Simulation summary

| formula | space group | theory | result |
|---|---|---|---|
| TiRh4Zn2Si | P4/mmm | DFT-r2SCAN | imaginary part of the interband dielectric function at 0.5 eV 14; imaginary part of the interband dielectric function at 0.75 eV 20; imaginary part of the interband dielectric function at 1 eV 21; imaginary part of the interband dielectric function at 1.25 eV 20; imaginary part of the interband dielectric function at 1.5 eV 21; imaginary part of the interband dielectric function at 2 eV 20 |
| Sr8Au3In4N5 | Immm | DFT-r2SCAN | imaginary part of the interband dielectric function at 3 eV 12; imaginary part of the interband dielectric function at 5 eV 4.0 |
| LaZn2Ge2 | P4/nmm | DFT-r2SCAN | imaginary part of the interband dielectric function at 3 eV 19; imaginary part of the interband dielectric function at 5 eV 6.8 |
| La5PdIn2 | Pbam | DFT-r2SCAN | imaginary part of the interband dielectric function at 0.5 eV 75; imaginary part of the interband dielectric function at 0.75 eV 57; imaginary part of the interband dielectric function at 1 eV 38; imaginary part of the interband dielectric function at 1.25 eV 30; imaginary part of the interband dielectric function at 1.5 eV 24; imaginary part of the interband dielectric function at 2 eV 17 |
| AgNiTe | P4/nmm | DFT-r2SCAN | imaginary part of the interband dielectric function at 0.5 eV 37; imaginary part of the interband dielectric function at 0.75 eV 21; imaginary part of the interband dielectric function at 1 eV 8.5; imaginary part of the interband dielectric function at 1.25 eV 4.3; imaginary part of the interband dielectric function at 1.5 eV 5.1; imaginary part of the interband dielectric function at 2 eV 7.3 |
| Sr3GaAlSi2 | Imm2 | DFT-r2SCAN | imaginary part of the interband dielectric function at 0.5 eV 4.5; imaginary part of the interband dielectric function at 0.75 eV 5.1; imaginary part of the interband dielectric function at 1 eV 9.6; imaginary part of the interband dielectric function at 1.25 eV 9.7; imaginary part of the interband dielectric function at 1.5 eV 8.3; imaginary part of the interband dielectric function at 2 eV 13 |
| La6CBi2 | Fm-3m | r2SCAN+rVV10 | imaginary part of the interband dielectric function at 0.5 eV 77; imaginary part of the interband dielectric function at 0.75 eV 38; imaginary part of the interband dielectric function at 1 eV 21; imaginary part of the interband dielectric function at 1.25 eV 15; imaginary part of the interband dielectric function at 1.5 eV 12; imaginary part of the interband dielectric function at 2 eV 10 |
| NiAu3As8 | R-3 | DFT-r2SCAN | imaginary part of the interband dielectric function at 0.5 eV 35; imaginary part of the interband dielectric function at 0.75 eV 21; imaginary part of the interband dielectric function at 1 eV 20; imaginary part of the interband dielectric function at 1.25 eV 25; imaginary part of the interband dielectric function at 1.5 eV 30; imaginary part of the interband dielectric function at 2 eV 29 |
| IrPdGe2 | P2_1/m | DFT-r2SCAN | imaginary part of the interband dielectric function at 3 eV 15; imaginary part of the interband dielectric function at 5 eV 12 |
| Ag2InAl | Pmm2 | DFT-r2SCAN | imaginary part of the interband dielectric function at 3 eV 12; imaginary part of the interband dielectric function at 5 eV 2.6 |
| NiInTaSe3 | P21/m | DFT-r2SCAN | imaginary part of the interband dielectric function at 0.5 eV 15; imaginary part of the interband dielectric function at 0.75 eV 6.4; imaginary part of the interband dielectric function at 1 eV 5.7; imaginary part of the interband dielectric function at 1.25 eV 7.0; imaginary part of the interband dielectric function at 1.5 eV 7.3; imaginary part of the interband dielectric function at 2 eV 9.2 |
| Sc3MgIn4 | I4/mmm | DFT-r2SCAN | imaginary part of the interband dielectric function at 3 eV 15; imaginary part of the interband dielectric function at 5 eV 9.0 |
| LiY4ZnAl2 | R-3m | DFT-r2SCAN | imaginary part of the interband dielectric function at 3 eV 14; imaginary part of the interband dielectric function at 5 eV 4.2 |
| PdZn2Al | P6_3/mmc | DFT-r2SCAN | imaginary part of the interband dielectric function at 0.5 eV 16; imaginary part of the interband dielectric function at 0.75 eV 18; imaginary part of the interband dielectric function at 1 eV 9.2; imaginary part of the interband dielectric function at 1.25 eV 8.8; imaginary part of the interband dielectric function at 1.5 eV 13; imaginary part of the interband dielectric function at 2 eV 14 |
| CaPdAgAu | I-4m2 | DFT-r2SCAN | imaginary part of the interband dielectric function at 3 eV 10; imaginary part of the interband dielectric function at 5 eV 5.8 |
| CsAmTe2 | R-3m | r2SCAN+rVV10 | imaginary part of the interband dielectric function at 0.5 eV 4.0; imaginary part of the interband dielectric function at 0.75 eV 1.9; imaginary part of the interband dielectric function at 1 eV 1.1; imaginary part of the interband dielectric function at 1.25 eV 1.6; imaginary part of the interband dielectric function at 1.5 eV 1.5; imaginary part of the interband dielectric function at 2 eV 3.3 |